Simulation summary

Compound  Symmetry  Case  Theory  Remark  Result
InNTi2 MAX phase  -  -  GGA-PBEsol  without LO-TO splitting  maximum zone-center phonon frequency (no LO-TO splitting) 598 cm-1
Cd4HgTe6Zn  P3m1  -  r2SCAN+SOC  -  calculated smallest direct gap 0.432 eV
BiFrN2  Fd-3m  -  HSE  -  ΔE_f 1.11 eV per atom
Hf2PtTa3  R-3m  constrained to the Hf2V3Pt lattice  GGA-PBEsol  without LO-TO splitting  maximum zone-center phonon frequency (no LO-TO splitting) 334 cm-1